DFT results

compound	space group	system	method	remark	result
SnZn₂O₄	P4₁22	Ag at the Sn position	r2SCAN	-	silver Bader net charge at a total defect charge of +1 1.49 e; silver Bader net charge at a total defect charge of 0 1.35 e; silver Bader net charge at a total defect charge of -1 1.18 e; silver Bader net charge at a total defect charge of -2 0.95 e
monoclinic HfO₂	P2₁/c	Ag in an interstitial position	r2SCAN	-	silver Bader net charge at a total defect charge of +3 1.08 e; silver Bader net charge at a total defect charge of +2 0.83 e; silver Bader net charge at a total defect charge of +1 0.52 e; silver Bader net charge at a total defect charge of -1 -0.26 e
GeSi3	P-4m2	Ag on Si's site, an ordered alloy, on the 2g site with 2 Si + 2 Ge neighbours at a mean 2.38 Å	r2SCAN	this charge state isn't settled; may be far off, from a poor partition	silver Bader net charge at a total defect charge of +1 -0.29 e
zinc-blende InAs	F-43m	Ag on In's site	r2SCAN+rVV10	this charge state isn't settled	silver Bader net charge at a total defect charge of 0 0.11 e
tetragonal SnO	-	Ag in an interstitial position	r2SCAN+rVV10	-	silver Bader net charge at a total defect charge of +1 -0.18 e
hexagonal BN	-	Ag at the B position	r2SCAN+rVV10	-	silver Bader net charge at a total defect charge of -2 0.54 e
CuAu-ordered AlGaAs₂	P4̄m2	Ag at the Al position, ordered phase of the alloy	r2SCAN	-	silver Bader net charge at a total defect charge of 0 0.11 e; silver Bader net charge at a total defect charge of -1 0.09 e; silver Bader net charge at a total defect charge of -2 0.05 e
β-SiC	-	Ag in an interstitial position	r2SCAN	this charge state isn't settled	silver Bader net charge at a total defect charge of +2 -0.03 e